Calculated properties

CrB-type TaB by DFT (r2SCAN) -> highest phonon frequency 675 cm-1, mean phonon frequency 377 cm-1, Debye temperature of the mean phonon frequency 724 K, widest phonon gap 245 cm-1, zero point energy 70.2 meV/atom, isochoric specific heat at 298 K 0.193 J/(g K)
BaBeSiO<sub>4</sub> (Cm) by DFT (r2SCAN) -> strongest infrared line 939 cm-1, strongest infrared line's intensity 998 km/mol, total infrared intensity 5301 km/mol, highest polar longitudinal frequency 1064 cm-1